stannite Cu$_2$MgSnSe$_4$ by HSE06 -> formation energy from the elements -0.66 eV atom⁻¹
Sr$_2$PdGa (space group #160) by r2SCAN+rVV10 -> formation energy from the elements -0.55 eV atom⁻¹
HfTi$_2$C$_3$ (space group #164) by r2SCAN -> formation energy from the elements -0.97 eV atom⁻¹
Ta$_7$W$_5$ (space group #65) by r2SCAN -> formation energy from the elements -0.07 eV atom⁻¹
Ag$_3$Al$_5$ (space group #8) by r2SCAN -> formation energy from the elements -0.02 eV atom⁻¹
BaLa$_2$ZnO$_5$ (space group #140) by r2SCAN -> formation energy from the elements -3.08 eV atom⁻¹
Sc$_2$Os$_5$B$_4$ (space group #55) by r2SCAN -> formation energy from the elements -0.53 eV atom⁻¹
TiSn2O4 (space group P42/mbc) by PBEsol -> formation energy from the elements -2.09 eV atom⁻¹